Relaxed structures from a DFT study of Ta at the Σ3 (111)[1-10] symmetric tilt grain boundary in fcc Rh

They can include metastable forms and reference structures, such as a clean host or a free molecule. Learned potentials proposed many of the starting structures, and made any amorphous part.

A periodic cell (Rh143Ta), relaxed in r2SCAN with the first 12 atoms held:
144
Lattice="8.0623 4.6548 0 -8.0623 4.6548 0 0 0 26.3366" pbc="T T T"
Rh -0.672 1.163 0
Rh 2.016 1.164 0
Rh -4.703 3.491 0
Rh -2.016 3.491 0
Rh 0.672 3.491 0
Rh 3.359 3.491 0
Rh 6.047 3.491 0
Rh -3.359 5.818 0
Rh -0.672 5.818 0
Rh 2.016 5.818 0
Rh 4.703 5.818 0
Rh 0.672 8.146 0
Rh 0.672 0.389 2.197
Rh -3.36 2.715 2.197
Rh -0.672 2.716 2.197
Rh 2.015 2.716 2.197
Rh 4.704 2.716 2.199
Rh -4.705 5.043 2.201
Rh -2.016 5.044 2.199
Rh 0.673 5.042 2.201
Rh 3.358 5.043 2.197
Rh 6.046 5.045 2.201
Rh -0.673 7.37 2.199
Rh 2.016 7.371 2.197
Rh -2.017 1.94 4.385
Rh 0.671 1.941 4.385
Rh 3.359 1.94 4.382
Rh -6.047 4.269 4.385
Rh -3.36 4.269 4.382
Rh -0.673 4.269 4.382
Rh 2.014 4.268 4.385
Rh 4.703 4.268 4.382
Rh 7.389 4.268 4.382
Rh -2.017 6.595 4.39
Rh 0.67 6.596 4.382
Rh 3.358 6.595 4.385
Rh -0.671 1.16 6.584
Rh 2.019 1.17 6.584
Rh -4.698 3.495 6.584
Rh -2.017 3.477 6.558
Rh 0.665 3.495 6.584
Rh 3.344 3.501 6.558
Rh 6.046 3.491 6.584
Rh -3.358 5.822 6.583
Rh -0.675 5.822 6.584
Rh 2.01 5.825 6.584
Rh 4.701 5.815 6.584
Rh 0.685 8.156 6.558
Rh 0.674 0.391 8.78
Rh -3.358 2.715 8.78
Rh -0.674 2.716 8.78
Rh 2.013 2.721 8.78
Rh 4.704 2.718 8.78
Rh -4.704 5.045 8.782
Rh -2.016 5.047 8.78
Rh 0.672 5.045 8.782
Rh 3.356 5.045 8.78
Rh 6.046 5.046 8.782
Rh -0.674 7.372 8.78
Rh 2.016 7.376 8.78
Rh -2.017 1.942 10.97
Rh 0.67 1.942 10.971
Rh 3.366 1.943 10.97
Rh -6.049 4.269 10.97
Rh -3.355 4.277 10.97
Rh -0.678 4.276 10.97
Rh 2.014 4.269 10.97
Rh 4.705 4.262 10.97
Ta -2.017 6.597 11.006
Rh 0.661 6.596 10.97
Rh 3.357 6.597 10.971
Rh -0.678 8.917 10.97
Rh -0.673 1.168 13.173
Rh 2.009 1.165 13.172
Rh -4.708 3.49 13.172
Rh -2.019 3.491 13.175
Rh 0.67 3.49 13.173
Rh 3.355 3.493 13.175
Rh 6.044 3.515 13.177
Rh -3.382 5.809 13.177
Rh -0.656 5.809 13.177
Rh 2.016 5.821 13.173
Rh 4.698 5.823 13.173
Rh 0.67 8.149 13.175
Rh -2.016 1.939 15.377
Rh 0.672 1.943 15.378
Rh 3.357 1.949 15.381
Rh -6.044 4.272 15.378
Rh -3.355 4.265 15.381
Rh -0.677 4.266 15.381
Rh 2.013 4.272 15.377
Rh 4.696 4.269 15.381
Rh -2.015 6.598 15.37
Rh 0.673 6.604 15.38
Rh 3.359 6.598 15.378
Rh -0.666 8.923 15.38
Rh 0.673 0.392 17.565
Rh -3.359 2.716 17.565
Rh -0.672 2.716 17.565
Rh 2.014 2.719 17.565
Rh 4.703 2.718 17.562
Rh -4.703 5.046 17.564
Rh -2.016 5.046 17.562
Rh 0.671 5.046 17.564
Rh 3.357 5.047 17.565
Rh 6.046 5.045 17.564
Rh -0.673 7.373 17.562
Rh 2.017 7.374 17.565
Rh -0.672 1.167 19.758
Rh 2.015 1.166 19.758
Rh -4.704 3.493 19.758
Rh -2.016 3.494 19.759
Rh 0.672 3.493 19.758
Rh 3.359 3.493 19.759
Rh 6.047 3.493 19.758
Rh -3.359 5.821 19.758
Rh -0.672 5.821 19.758
Rh 2.016 5.821 19.758
Rh 4.703 5.821 19.758
Rh 0.671 8.148 19.759
Rh -2.015 1.941 21.952
Rh 0.672 1.942 21.952
Rh 3.36 1.942 21.953
Rh -6.046 4.269 21.952
Rh -3.359 4.269 21.953
Rh -0.672 4.269 21.953
Rh 2.016 4.269 21.952
Rh 4.703 4.269 21.953
Rh 7.391 4.269 21.953
Rh -2.015 6.596 21.952
Rh 0.672 6.597 21.953
Rh 3.36 6.596 21.952
Rh 0.671 0.389 24.138
Rh -3.36 2.716 24.138
Rh -0.672 2.716 24.138
Rh 2.015 2.716 24.138
Rh 4.703 2.716 24.139
Rh -4.704 5.043 24.138
Rh -2.016 5.044 24.138
Rh 0.671 5.043 24.138
Rh 3.359 5.043 24.138
Rh 6.046 5.043 24.138
Rh -0.672 7.371 24.139
Rh 2.015 7.371 24.138

A periodic cell (Rh143Ta), relaxed in r2SCAN with the first 12 atoms held:
144
Lattice="8.0623 4.6548 0 -8.0623 4.6548 0 0 0 26.3366" pbc="T T T"
Rh -0.672 1.163 0
Rh 2.016 1.164 0
Rh -4.703 3.491 0
Rh -2.016 3.491 0
Rh 0.672 3.491 0
Rh 3.359 3.491 0
Rh 6.047 3.491 0
Rh -3.359 5.818 0
Rh -0.672 5.818 0
Rh 2.016 5.818 0
Rh 4.703 5.818 0
Rh 0.672 8.146 0
Rh 0.672 0.388 2.198
Rh -3.36 2.716 2.198
Rh -0.672 2.716 2.198
Rh 2.016 2.716 2.199
Rh 4.703 2.715 2.198
Rh -4.703 5.043 2.198
Rh -2.016 5.044 2.198
Rh 0.671 5.043 2.199
Rh 3.359 5.043 2.199
Rh 6.046 5.043 2.199
Rh -0.673 7.37 2.199
Rh 2.015 7.371 2.198
Rh -2.017 1.94 4.382
Rh 0.671 1.94 4.382
Rh 3.359 1.94 4.385
Rh -6.049 4.267 4.387
Rh -3.36 4.269 4.385
Rh -0.671 4.266 4.387
Rh 2.014 4.268 4.382
Rh 4.702 4.27 4.387
Rh 7.39 4.268 4.382
Rh -2.017 6.595 4.385
Rh 0.671 6.596 4.383
Rh 3.358 6.595 4.382
Rh -0.673 1.166 6.579
Rh 2.017 1.165 6.577
Rh -4.703 3.494 6.577
Rh -2.017 3.494 6.577
Rh 0.669 3.494 6.578
Rh 3.36 3.491 6.577
Rh 6.045 3.491 6.577
Rh -3.36 5.82 6.586
Rh -0.674 5.82 6.577
Rh 2.015 5.82 6.579
Rh 4.702 5.817 6.578
Rh 0.674 8.149 6.578
Rh -3.361 2.698 8.748
Rh 1.998 2.727 8.748
Rh -0.657 7.381 8.749
Rh 0.675 0.394 8.777
Rh -0.678 2.719 8.777
Rh 4.703 2.716 8.781
Rh -4.702 5.046 8.782
Rh -2.017 5.046 8.781
Rh 0.668 5.05 8.777
Rh 3.357 5.039 8.777
Rh 6.049 5.039 8.777
Rh 2.021 7.374 8.777
Rh -2.019 1.941 10.963
Rh 0.671 1.944 10.964
Rh 3.361 1.941 10.978
Rh -6.05 4.268 10.965
Rh -3.36 4.271 10.978
Rh -0.672 4.268 10.965
Rh 2.013 4.268 10.963
Rh 4.702 4.271 10.965
Rh 7.39 4.268 10.964
Rh -2.02 6.595 10.977
Rh 0.67 6.598 10.964
Rh 3.36 6.596 10.964
Rh -0.674 1.165 13.169
Rh 2.009 1.161 13.169
Rh -4.71 3.491 13.168
Rh -2.013 3.491 13.168
Rh 0.671 3.492 13.169
Rh 3.358 3.498 13.169
Rh 6.042 3.497 13.169
Ta -3.362 5.82 13.169
Rh -0.671 5.816 13.169
Rh 2.013 5.82 13.169
Rh 4.701 5.822 13.169
Rh 0.668 8.146 13.168
Rh -2.018 1.941 15.374
Rh 0.672 1.944 15.373
Rh 3.361 1.941 15.36
Rh -6.049 4.268 15.372
Rh -3.36 4.272 15.36
Rh -0.671 4.268 15.372
Rh 2.013 4.268 15.374
Rh 4.702 4.271 15.372
Rh 7.391 4.267 15.374
Rh -2.019 6.595 15.359
Rh 0.67 6.599 15.374
Rh 3.361 6.596 15.373
Rh 0.675 0.394 17.56
Rh -3.361 2.698 17.589
Rh -0.678 2.718 17.56
Rh 1.998 2.727 17.589
Rh 4.702 2.716 17.556
Rh -4.703 5.045 17.555
Rh -2.018 5.045 17.556
Rh 0.667 5.049 17.56
Rh 3.357 5.039 17.56
Rh 6.048 5.039 17.56
Rh -0.657 7.381 17.588
Rh 2.02 7.373 17.56
Rh -0.672 1.166 19.758
Rh 2.017 1.166 19.76
Rh -4.702 3.494 19.76
Rh -2.017 3.494 19.76
Rh 0.669 3.494 19.759
Rh 3.36 3.491 19.76
Rh 6.046 3.492 19.76
Rh -3.36 5.82 19.75
Rh -0.674 5.82 19.76
Rh 2.015 5.82 19.758
Rh 4.702 5.817 19.759
Rh 0.674 8.149 19.759
Rh -6.049 4.267 21.949
Rh -0.67 4.267 21.949
Rh 4.703 4.271 21.949
Rh -2.015 1.941 21.954
Rh 0.672 1.941 21.954
Rh 3.36 1.941 21.952
Rh -3.359 4.269 21.952
Rh 2.015 4.269 21.954
Rh 7.391 4.268 21.955
Rh -2.016 6.595 21.951
Rh 0.672 6.596 21.955
Rh 3.359 6.596 21.954
Rh 0.671 0.388 24.138
Rh -3.36 2.716 24.138
Rh -0.673 2.716 24.138
Rh 2.015 2.715 24.138
Rh 4.702 2.715 24.139
Rh -4.703 5.043 24.139
Rh -2.017 5.043 24.138
Rh 0.671 5.043 24.138
Rh 3.359 5.043 24.138
Rh 6.046 5.043 24.138
Rh -0.673 7.37 24.138
Rh 2.015 7.37 24.138

A slab (Rh143Ta, net moment 3.5 μB), relaxed in r2SCAN with the first 12 atoms held:
144
Lattice="8.0623 4.6548 0 -8.0623 4.6548 0 0 0 37.06" pbc="T T F"
Rh -0.671 1.163 19.633
Rh -4.702 3.491 19.633
Rh -2.015 3.491 19.633
Rh 0.672 3.491 19.633
Rh 3.36 3.491 19.633
Rh 6.047 3.491 19.633
Rh -6.046 5.818 19.633
Rh -3.359 5.818 19.633
Rh -0.671 5.818 19.633
Rh 2.016 5.818 19.633
Rh 4.704 5.818 19.633
Rh 0.672 8.146 19.633
Rh -0.678 1.164 6.499
Rh -4.723 3.483 6.511
Rh -2.025 3.485 6.46
Rh 0.67 3.486 6.46
Rh 3.369 3.483 6.511
Rh 6.038 3.503 6.512
Rh -6.041 5.804 6.512
Rh -3.362 5.812 6.499
Rh -0.677 5.818 6.46
Rh 2.004 5.812 6.497
Rh 4.686 5.804 6.511
Rh 0.67 8.157 6.511
Ta -0.676 4.264 8.568
Rh -2.012 1.948 8.653
Rh 0.662 1.949 8.652
Rh 3.355 1.938 8.661
Rh -6.05 4.264 8.661
Rh -3.349 4.265 8.653
Rh 1.999 4.264 8.653
Rh 4.699 4.264 8.661
Rh -2.012 6.58 8.652
Rh 0.661 6.58 8.653
Rh 3.356 6.592 8.661
Rh -0.675 8.918 8.661
Rh -3.36 2.714 10.834
Rh -0.675 2.715 10.838
Rh 2.009 2.714 10.835
Rh 4.699 2.713 10.834
Rh -7.394 5.039 10.834
Rh -4.707 5.041 10.833
Rh -2.017 5.039 10.838
Rh 0.665 5.038 10.838
Rh 3.356 5.041 10.833
Rh 6.043 5.039 10.833
Rh -0.675 7.364 10.835
Rh 2.013 7.368 10.833
Rh 2.009 1.163 13.042
Rh -4.704 3.491 13.042
Rh -2.017 3.49 13.04
Rh 0.666 3.49 13.04
Rh 3.353 3.491 13.042
Rh -0.675 5.814 13.04
Rh 4.703 5.817 13.042
Rh -2.019 8.14 13.042
Rh 0.669 8.14 13.042
Rh -0.676 1.146 13.066
Rh -3.376 5.823 13.066
Rh 2.024 5.823 13.066
Rh -2.018 1.939 15.246
Rh 0.671 1.939 15.246
Rh -6.049 4.265 15.242
Rh -3.36 4.265 15.246
Rh -0.674 4.265 15.237
Rh 2.013 4.264 15.246
Rh 4.701 4.265 15.242
Rh 7.388 4.266 15.241
Rh -4.704 6.592 15.241
Rh -2.016 6.593 15.246
Rh 0.669 6.593 15.246
Rh 3.356 6.592 15.241
Rh -3.362 2.713 17.429
Rh -0.672 2.715 17.432
Rh 2.017 2.713 17.429
Rh 4.702 2.715 17.433
Rh -7.391 5.041 17.433
Rh -4.705 5.042 17.433
Rh -2.016 5.042 17.432
Rh 0.671 5.041 17.431
Rh 3.359 5.042 17.433
Rh 6.046 5.041 17.433
Rh -0.673 7.371 17.429
Rh 2.016 7.37 17.433
Rh 0.672 0.388 21.835
Rh -3.359 2.715 21.835
Rh -0.672 2.715 21.836
Rh 2.016 2.715 21.835
Rh 4.703 2.715 21.835
Rh -4.703 5.042 21.835
Rh -2.015 5.042 21.836
Rh 0.672 5.042 21.835
Rh 3.359 5.042 21.835
Rh 6.047 5.043 21.835
Rh -0.672 7.37 21.835
Rh 2.016 7.37 21.835
Rh -2.016 1.939 24.023
Rh 0.671 1.939 24.023
Rh 3.358 1.939 24.023
Rh -6.047 4.266 24.023
Rh -3.36 4.266 24.023
Rh -0.672 4.266 24.024
Rh 2.015 4.266 24.023
Rh 4.702 4.266 24.023
Rh 7.39 4.266 24.023
Rh -2.016 6.593 24.023
Rh 0.671 6.593 24.023
Rh 3.359 6.593 24.023
Rh -0.674 1.162 26.229
Rh 2.014 1.162 26.23
Rh -4.705 3.489 26.23
Rh -2.018 3.489 26.23
Rh 0.67 3.489 26.23
Rh 3.357 3.489 26.23
Rh 6.045 3.489 26.23
Rh -3.361 5.817 26.229
Rh -0.674 5.817 26.23
Rh 2.014 5.817 26.229
Rh 4.701 5.817 26.23
Rh 0.67 8.144 26.23
Rh 0.671 0.387 28.408
Rh -3.36 2.714 28.408
Rh -0.673 2.714 28.408
Rh 2.015 2.714 28.408
Rh 4.702 2.714 28.408
Rh -4.704 5.042 28.408
Rh -2.017 5.042 28.408
Rh 0.671 5.042 28.408
Rh 3.358 5.042 28.408
Rh 6.046 5.042 28.408
Rh -0.673 7.369 28.408
Rh 2.015 7.369 28.408
Rh -2.019 1.937 30.561
Rh 0.668 1.937 30.561
Rh 3.356 1.937 30.561
Rh -6.05 4.264 30.561
Rh -3.363 4.264 30.561
Rh -0.675 4.264 30.561
Rh 2.012 4.264 30.561
Rh 4.7 4.264 30.561
Rh 7.387 4.264 30.561
Rh -2.019 6.592 30.561
Rh 0.668 6.592 30.561
Rh 3.356 6.592 30.561
